Calculated properties

r2SCAN+rVV10 gives the reaction H(g) + F* → HF(g) (abstraction by a radical) at a surface Si atom on Si(001)-(2×1):F (2.36 nm² simulation cell) (remark: not checked against measurements) a reaction energy after desorption of the gaseous product, relative to the separated reactants of -0.24 eV.
rev-vdW-DF2 predicts that *SiCl2F2 → *SiCl2F + *F on NiSi2(111) (Si-terminated) (remark: not checked against measurements) has a ΔrE for separately adsorbed species of -0.72 eV.
LAK on r2SCAN geometries gives a Zn atom (bonded to 3 O at 1.91 to 1.97 Å) in indium zinc oxide (amorphous, 1 In per 5 Zn) (sample 2, generated by quenching, no defect introduced) (remark: such values missed their lab check; a learned potential made the glass) a C_Q (e²qQ/h) of ⁶⁷Zn of 45.6 MHz.
DFT-r2SCAN gives cleavage along the (310) plane of nickel monoaluminide (NiAl) (space group Pm-3m, no. 221) (separated between two adjacent mixed Ni–Al layers, originally 0.90 Å apart) (remark: r2SCAN probably overstates the clean faces' magnetism) an energy per unit area to pull the two half-crystals rigidly apart by 1.05 Å of 2.407 J/m^2, an energy per unit area to pull the two half-crystals rigidly apart by 1.4 Å of 3.199 J/m^2, an energy per unit area to pull the two half-crystals rigidly apart by 1.9 Å of 3.992 J/m^2, an energy per unit area to pull the two half-crystals rigidly apart by 2.6 Å of 4.576 J/m^2, an energy per unit area to pull the two half-crystals rigidly apart by 3.6 Å of 4.885 J/m^2 and an ideal work of separation (rigid, fully separated) of 4.988 J/m^2.